Relaxed structures from a DFT study of S on As's site at the As core of the 30° Shockley partial in AlAs (F-43m)

They can include metastable forms and reference structures, such as a clean host or a free molecule. Learned potentials proposed many of the starting structures, and made any amorphous part.

The defect in the dipole's cell (Al288As287S, charge -3), relaxed in r2SCAN:
576
Lattice="21.4726 -19.6914 0.9582 20.3661 19.6914 -0.876 0 0 16.0645" pbc="T T T"
As 12.516 9.412 -0.373
Al 14.849 10.225 -0.251
Al 28.78 10.274 -0.313
As 17.217 6.136 -0.206
As 24.194 6.139 -0.175
Al 19.54 6.951 -0.173
Al 26.505 6.965 -0.23
As 19.519 9.409 -0.183
As 26.476 9.42 -0.231
Al 21.841 10.232 -0.176
As 14.875 12.691 -0.223
Al 24.166 13.518 -0.164
Al 24.259 3.682 -0.121
As 21.846 12.687 -0.136
Al 17.209 13.508 -0.146
As 17.266 15.967 -0.053
As 24.192 15.966 -0.08
Al 19.602 16.804 -0.025
Al 12.979 -2.895 0.214
Al 26.904 -2.867 0.221
As 29.341 -6.963 0.388
Al 10.728 -6.19 0.41
As 10.713 -3.76 0.386
As 31.687 -3.601 0.373
Al 31.668 -6.09 0.477
As 8.41 -6.98 0.603
Al 6.134 -2.853 0.776
Al 34.043 -2.82 0.832
Al 3.975 0.404 0.996
As 6.219 -0.433 1.116
As 41.238 -0.425 1.09
Al 38.955 0.411 1.144
As 34.202 -0.374 1.231
As 4.263 2.861 1.245
Al 6.668 3.56 1.376
As 6.681 6.063 1.419
Al 34.542 3.756 1.479
As 34.585 6.205 1.51
As 32.233 3.025 1.637
Al 9.011 6.903 1.57
Al 11.345 10.254 1.613
As 9.387 -0.507 1.712
As 11.443 2.801 1.702
As 13.71 6.13 1.713
Al 29.956 7.025 1.656
As 29.942 9.466 1.673
Al 13.75 3.659 1.793
Al 27.723 3.69 1.828
As 20.713 6.135 1.842
As 27.666 6.151 1.771
Al 16.035 6.948 1.791
Al 23.029 6.956 1.834
As 16.024 9.412 1.769
As 23.001 9.411 1.827
Al 18.352 10.229 1.824
Al 25.317 10.239 1.788
As 25.312 12.687 1.827
As 30.075 -0.43 1.92
As 18.462 2.862 1.882
As 25.421 2.86 1.893
Al 20.775 3.677 1.898
As 18.366 12.689 1.863
Al 20.693 13.513 1.882
As 16.306 -0.416 2.012
As 23.253 -0.425 2.031
Al 11.618 0.335 2.005
Al 18.599 0.405 2.009
Al 25.557 0.402 2.002
As 20.735 15.97 1.972
Al 23.062 16.812 1.952
As 18.753 -16.815 2.218
Al 21.077 -15.992 2.19
Al 21.139 -6.151 2.243
As 14.139 -3.704 2.229
As 21.079 -3.693 2.165
Al 16.427 -2.871 2.16
Al 23.395 -2.881 2.176
As 21.146 -13.528 2.258
Al 16.529 -12.685 2.307
Al 23.478 -12.719 2.276
As 23.496 -10.254 2.29
As 16.532 -10.231 2.32
Al 25.831 -9.457 2.346
Al 18.847 -9.42 2.28
As 18.823 -6.963 2.25
As 25.816 -6.988 2.302
Al 14.182 -6.152 2.302
As 28.095 -3.696 2.271
Al 30.417 -2.834 2.308
Al 32.206 0.672 2.306
Al 11.897 -9.432 2.423
As 11.884 -6.993 2.408
Al 28.141 -6.158 2.371
Al 9.531 -2.846 2.365
As 30.498 -10.297 2.477
As 32.837 -6.952 2.517
Al 7.258 -6.163 2.638
Al 35.181 -6.162 2.733
As 7.26 -3.733 2.73
As 35.233 -3.699 2.822
Al 37.589 -2.887 2.922
As 2.802 -0.419 2.989
Al 0.53 0.415 3.047
As 37.8 -0.431 3.132
Al 7.662 0.258 3.236
Al 35.505 0.374 3.225
As 7.839 2.76 3.416
As 35.659 2.858 3.447
Al 33.43 7.021 3.534
As 10.189 6.067 3.607
As 12.516 9.415 3.645
Al 10.192 3.568 3.656
Al 31.142 3.835 3.677
As 31.103 6.268 3.662
Al 12.51 6.932 3.698
Al 28.783 10.266 3.701
As 14.962 2.859 3.827
As 28.887 2.864 3.826
As 17.22 6.137 3.812
As 24.195 6.138 3.84
Al 19.542 6.951 3.845
Al 26.505 6.969 3.784
As 19.52 9.41 3.834
As 26.476 9.421 3.784
Al 14.848 10.232 3.767
Al 21.841 10.232 3.84
As 14.869 12.7 3.795
As 21.948 2.857 3.916
Al 17.276 3.676 3.875
Al 24.254 3.68 3.893
As 21.846 12.687 3.88
Al 17.204 13.512 3.874
Al 24.165 13.519 3.85
As 24.193 15.969 3.934
As 12.84 -0.432 4.034
As 19.774 -0.417 4.031
As 26.688 -0.423 4.042
Al 15.116 0.399 3.998
Al 22.076 0.399 4.024
Al 28.99 0.385 3.964
As 17.255 15.972 3.972
Al 19.591 16.806 3.996
As 22.224 -16.813 4.191
Al 17.598 -15.994 4.239
Al 24.575 -16.003 4.21
As 17.597 -3.689 4.178
As 24.576 -3.705 4.208
Al 12.95 -2.88 4.224
Al 19.901 -2.873 4.159
Al 26.896 -2.873 4.245
As 17.67 -13.528 4.301
As 24.637 -13.535 4.286
Al 19.989 -12.709 4.271
As 20.005 -10.246 4.287
Al 15.371 -9.413 4.335
Al 22.328 -9.435 4.293
As 15.347 -6.963 4.309
As 22.31 -6.973 4.261
Al 24.635 -6.166 4.293
Al 17.654 -6.144 4.255
Al 26.991 -12.767 4.369
As 27.007 -10.283 4.365
As 13.061 -10.227 4.421
As 29.345 -6.96 4.403
Al 10.717 -6.162 4.415
As 10.677 -3.732 4.362
As 31.701 -3.593 4.385
Al 29.336 -9.445 4.462
Al 31.673 -6.086 4.491
As 8.41 -6.988 4.616
Al 6.139 -2.856 4.779
Al 34.079 -2.851 4.836
Al 32.274 0.673 4.895
Al 3.973 0.412 5.01
As 6.216 -0.426 5.096
As 41.199 -0.421 5.123
Al 38.911 0.411 5.182
As 34.409 -0.441 5.269
As 4.253 2.871 5.26
Al 6.646 3.603 5.391
As 6.673 6.094 5.438
Al 34.565 3.762 5.477
As 34.593 6.21 5.521
Al 9.011 6.909 5.584
Al 11.345 10.258 5.63
As 11.438 2.798 5.712
As 32.276 3.005 5.657
As 13.709 6.13 5.728
Al 29.952 7.034 5.689
As 29.94 9.473 5.698
As 9.408 -0.525 5.75
Al 13.743 3.659 5.805
Al 27.714 3.694 5.818
As 27.662 6.154 5.785
Al 16.034 6.948 5.805
Al 23.03 6.955 5.849
As 16.025 9.412 5.783
As 23.001 9.411 5.843
Al 18.352 10.228 5.839
Al 25.317 10.238 5.804
As 25.311 12.687 5.842
As 18.465 2.862 5.901
As 25.413 2.86 5.905
Al 20.777 3.676 5.916
As 20.715 6.135 5.859
As 18.368 12.687 5.877
Al 20.694 13.513 5.897
As 16.302 -0.413 6.026
As 30.27 -0.364 5.963
Al 11.617 0.33 6.031
Al 18.597 0.405 6.024
Al 25.524 0.402 6.029
As 20.738 15.97 5.985
Al 23.064 16.811 5.964
As 23.229 -0.429 6.052
As 18.741 -16.816 6.234
Al 21.068 -15.991 6.205
As 14.125 -3.696 6.236
As 21.075 -3.695 6.182
Al 16.416 -2.868 6.173
Al 23.389 -2.884 6.194
As 21.144 -13.527 6.274
Al 16.536 -12.682 6.321
Al 23.477 -12.715 6.292
As 16.534 -10.229 6.336
As 23.498 -10.25 6.306
Al 18.848 -9.419 6.297
As 18.822 -6.963 6.267
As 25.825 -6.979 6.316
Al 21.137 -6.153 6.26
Al 14.174 -6.145 6.316
As 28.121 -3.675 6.284
Al 30.447 -2.797 6.321
Al 25.834 -9.45 6.358
Al 11.893 -9.42 6.439
As 11.875 -6.981 6.416
Al 28.152 -6.143 6.385
Al 9.542 -2.845 6.385
As 30.499 -10.292 6.494
As 32.836 -6.949 6.535
Al 7.256 -6.162 6.646
As 7.263 -3.732 6.738
Al 35.178 -6.16 6.759
As 35.223 -3.696 6.864
Al 37.577 -2.878 6.95
As 2.802 -0.418 6.999
Al 0.535 0.417 7.056
As 37.757 -0.418 7.192
Al 7.625 0.283 7.163
Al 35.46 0.438 7.312
As 7.826 2.776 7.415
As 35.659 2.898 7.475
Al 33.428 7.012 7.547
As 10.186 6.068 7.621
Al 10.186 3.568 7.66
Al 31.119 3.769 7.669
As 31.112 6.218 7.669
Al 12.508 6.932 7.713
As 12.516 9.415 7.661
Al 28.778 10.275 7.719
As 14.96 2.859 7.84
As 28.852 2.887 7.832
As 17.22 6.138 7.827
Al 26.504 6.964 7.802
As 26.475 9.419 7.801
Al 14.85 10.228 7.782
As 14.876 12.693 7.81
Al 29.021 0.436 7.915
As 21.951 2.856 7.935
Al 17.273 3.677 7.89
Al 24.258 3.681 7.912
As 24.193 6.138 7.858
Al 19.541 6.952 7.861
As 19.52 9.411 7.85
Al 21.841 10.233 7.856
As 21.846 12.689 7.896
Al 17.211 13.51 7.888
Al 24.166 13.521 7.865
As 24.195 15.971 7.949
As 26.721 -0.415 8.029
Al 15.116 0.399 8.018
Al 22.068 0.398 8.047
As 17.27 15.969 7.982
Al 19.607 16.805 8.013
As 12.842 -0.43 8.064
As 19.766 -0.418 8.052
As 22.219 -16.811 8.204
Al 24.566 -15.998 8.224
As 17.591 -3.69 8.191
As 24.584 -3.702 8.221
Al 12.948 -2.878 8.24
Al 19.895 -2.874 8.175
Al 17.608 -15.987 8.263
As 17.673 -13.522 8.319
As 24.634 -13.531 8.302
Al 19.993 -12.708 8.29
As 20.008 -10.245 8.304
Al 22.332 -9.434 8.311
As 15.341 -6.965 8.321
As 22.313 -6.972 8.276
Al 24.64 -6.165 8.308
Al 17.649 -6.145 8.271
Al 26.904 -2.867 8.253
Al 26.983 -12.748 8.386
As 27.003 -10.271 8.383
As 13.054 -10.231 8.435
Al 15.367 -9.416 8.35
As 29.342 -6.961 8.42
Al 10.717 -6.161 8.433
As 10.679 -3.735 8.388
As 31.688 -3.6 8.406
Al 29.335 -9.444 8.478
Al 31.669 -6.088 8.51
As 8.407 -6.981 8.631
Al 6.145 -2.866 8.785
Al 34.043 -2.82 8.866
Al 3.965 0.413 9.023
As 6.214 -0.423 9.056
As 41.249 -0.424 9.148
Al 38.963 0.41 9.189
As 34.203 -0.374 9.265
As 4.248 2.872 9.272
Al 6.635 3.622 9.388
Al 34.543 3.757 9.512
As 6.668 6.106 9.45
As 34.585 6.206 9.541
Al 9.01 6.908 9.6
Al 11.346 10.256 9.646
As 11.435 2.801 9.721
As 32.234 3.026 9.669
As 13.708 6.13 9.744
Al 29.956 7.027 9.689
As 29.94 9.469 9.706
Al 13.743 3.659 9.817
As 27.666 6.152 9.804
Al 16.034 6.948 9.822
As 16.025 9.413 9.802
Al 25.316 10.238 9.818
As 9.415 -0.527 9.871
As 18.461 2.861 9.916
As 25.421 2.86 9.925
Al 20.774 3.676 9.931
Al 27.723 3.691 9.861
As 20.713 6.135 9.875
Al 23.028 6.956 9.866
As 23 9.411 9.86
Al 18.353 10.23 9.857
As 18.371 12.691 9.896
As 25.311 12.687 9.857
Al 20.699 13.517 9.916
As 16.295 -0.416 10.049
As 30.075 -0.43 9.951
Al 18.591 0.404 10.044
Al 25.556 0.402 10.033
As 20.75 15.975 10.008
Al 23.081 16.816 9.987
As 23.252 -0.426 10.062
Al 11.614 0.34 10.053
Al 21.079 -15.993 10.227
As 14.127 -3.701 10.249
As 21.078 -3.694 10.195
Al 16.418 -2.87 10.19
Al 23.394 -2.882 10.208
As 18.754 -16.816 10.253
As 21.148 -13.529 10.293
Al 16.53 -12.685 10.339
Al 23.48 -12.72 10.314
As 23.497 -10.255 10.326
Al 18.847 -9.42 10.312
As 18.823 -6.963 10.281
As 25.816 -6.989 10.336
Al 21.139 -6.152 10.274
Al 14.175 -6.149 10.332
As 28.095 -3.696 10.303
Al 30.417 -2.833 10.341
Al 32.205 0.673 10.337
As 16.533 -10.231 10.351
Al 25.831 -9.457 10.382
As 11.872 -6.975 10.438
Al 28.141 -6.158 10.404
Al 9.537 -2.853 10.404
As 30.499 -10.293 10.511
Al 11.892 -9.418 10.455
As 32.838 -6.951 10.55
Al 7.254 -6.163 10.661
Al 35.182 -6.161 10.766
As 7.262 -3.735 10.753
As 35.235 -3.699 10.856
Al 37.591 -2.887 10.956
As 2.865 -0.416 11.055
Al 7.53 0.31 11.099
Al 0.574 0.41 11.098
As 37.8 -0.431 11.17
Al 35.505 0.374 11.259
As 7.81 2.786 11.408
As 35.66 2.858 11.48
As 10.184 6.059 11.639
Al 33.43 7.022 11.564
Al 10.174 3.557 11.663
Al 31.142 3.836 11.709
As 31.103 6.269 11.694
Al 12.505 6.925 11.729
As 12.514 9.409 11.678
Al 28.783 10.269 11.734
As 17.218 6.135 11.843
Al 26.505 6.971 11.817
As 26.476 9.424 11.816
Al 14.847 10.229 11.799
As 14.87 12.698 11.828
As 14.955 2.853 11.855
As 21.949 2.857 11.948
As 28.887 2.864 11.857
Al 17.272 3.674 11.908
Al 24.254 3.681 11.925
As 24.195 6.139 11.872
Al 19.54 6.951 11.877
As 19.522 9.411 11.866
Al 21.844 10.236 11.873
As 21.855 12.693 11.913
Al 17.205 13.511 11.907
Al 24.177 13.527 11.883
Al 15.118 0.396 12.046
Al 28.989 0.385 11.995
As 17.26 15.971 12.005
As 24.219 15.98 11.971
Al 19.598 16.805 12.028
As 12.837 -0.446 12.08
As 19.776 -0.418 12.061
As 26.687 -0.424 12.074
Al 22.078 0.399 12.054
As 22.232 -16.815 12.228
As 17.597 -3.691 12.205
As 24.576 -3.706 12.24
Al 19.901 -2.873 12.189
Al 17.6 -15.995 12.273
Al 24.581 -16.008 12.251
As 17.671 -13.529 12.333
As 24.64 -13.54 12.325
Al 19.99 -12.71 12.305
As 20.005 -10.247 12.32
Al 22.329 -9.436 12.327
As 15.347 -6.964 12.336
As 22.31 -6.974 12.293
Al 24.636 -6.167 12.327
Al 17.654 -6.145 12.285
Al 12.965 -2.893 12.259
Al 26.895 -2.873 12.277
Al 26.991 -12.765 12.417
As 27.007 -10.282 12.406
As 13.06 -10.225 12.448
Al 15.371 -9.414 12.365
As 29.345 -6.96 12.436
As 10.681 -3.729 12.409
As 31.7 -3.593 12.417
Al 29.336 -9.445 12.496
Al 10.715 -6.166 12.462
Al 31.672 -6.086 12.524
As 8.406 -6.982 12.647
Al 6.17 -2.836 12.798
Al 34.078 -2.852 12.868
Al 32.271 0.673 12.926
Al 4.105 0.384 13.075
As 6.399 -0.418 13.171
As 41.212 -0.422 13.155
Al 38.92 0.411 13.214
As 34.404 -0.442 13.3
As 4.274 2.856 13.298
Al 6.662 3.575 13.427
Al 34.564 3.762 13.508
As 6.682 6.071 13.482
As 34.592 6.209 13.55
Al 9.012 6.905 13.618
As 11.399 2.756 13.743
As 32.275 3.005 13.688
Al 29.952 7.034 13.721
As 29.94 9.473 13.73
Al 11.345 10.255 13.661
Al 13.728 3.628 13.834
Al 27.714 3.695 13.85
As 13.695 6.105 13.76
As 27.662 6.154 13.817
Al 16.024 6.934 13.837
As 16.02 9.401 13.815
Al 25.323 10.246 13.837
As 18.466 2.862 13.932
As 25.414 2.861 13.937
Al 20.779 3.678 13.947
As 20.717 6.137 13.891
Al 23.033 6.959 13.881
As 23.006 9.416 13.876
Al 18.349 10.222 13.871
As 18.369 12.683 13.909
As 25.323 12.7 13.877
Al 20.696 13.512 13.929
As 30.268 -0.364 13.995
As 20.745 15.969 14.017
Al 23.073 16.81 13.997
S 9.569 -0.652 14.097
As 16.317 -0.418 14.06
As 23.232 -0.428 14.083
Al 11.654 0.305 14.08
Al 18.609 0.406 14.056
Al 25.526 0.402 14.06
Al 21.075 -15.994 14.241
As 21.076 -3.695 14.213
Al 16.428 -2.873 14.206
Al 23.39 -2.883 14.225
As 18.746 -16.816 14.268
As 21.146 -13.529 14.308
Al 23.478 -12.718 14.329
As 23.498 -10.252 14.341
Al 18.848 -9.42 14.328
As 18.823 -6.963 14.297
Al 14.182 -6.155 14.349
Al 21.138 -6.153 14.291
As 14.138 -3.706 14.268
As 28.12 -3.675 14.316
Al 16.535 -12.683 14.352
As 16.534 -10.229 14.367
Al 25.834 -9.452 14.397
As 25.824 -6.981 14.351
Al 28.151 -6.144 14.419
Al 30.446 -2.797 14.353
As 30.499 -10.296 14.527
Al 11.896 -9.43 14.471
As 11.882 -6.99 14.451
Al 9.589 -2.928 14.459
As 32.835 -6.952 14.567
Al 7.271 -6.149 14.683
Al 35.177 -6.161 14.791
As 7.278 -3.703 14.78
As 35.221 -3.697 14.895
Al 37.575 -2.879 14.979
As 2.839 -0.422 15.021
Al 0.562 0.414 15.079
As 37.751 -0.419 15.216
Al 35.456 0.439 15.34
Al 7.795 0.201 15.406
As 7.876 2.715 15.45
As 35.658 2.899 15.507
Al 33.43 7.006 15.578
Al 10.203 3.573 15.713
Al 31.118 3.768 15.701
As 10.191 6.067 15.654
As 31.112 6.217 15.701
Al 12.512 6.929 15.746
Al 29.021 0.435 15.947
As 14.956 2.855 15.872
As 28.851 2.886 15.864
Al 17.273 3.675 15.921
Al 15.136 0.399 16.047
As 21.952 2.857 15.966
As 12.861 -0.444 16.096
As 19.774 -0.418 16.083
As 26.721 -0.415 16.062
Al 22.074 0.4 16.079
As 22.231 -16.814 16.238
As 17.597 -3.692 16.225
Al 19.901 -2.874 16.208
Al 17.606 -15.986 16.294
Al 24.582 -16.008 16.261
As 24.639 -13.54 16.335
Al 19.991 -12.707 16.321
As 20.007 -10.244 16.336
Al 22.33 -9.433 16.342
As 22.312 -6.971 16.308
Al 24.638 -6.163 16.341
Al 17.654 -6.147 16.303
As 24.583 -3.701 16.253
As 17.671 -13.522 16.351
Al 26.991 -12.767 16.428
As 27.006 -10.284 16.419
Al 15.369 -9.42 16.383
As 15.347 -6.969 16.355
As 13.058 -10.238 16.465
Al 29.334 -9.447 16.511
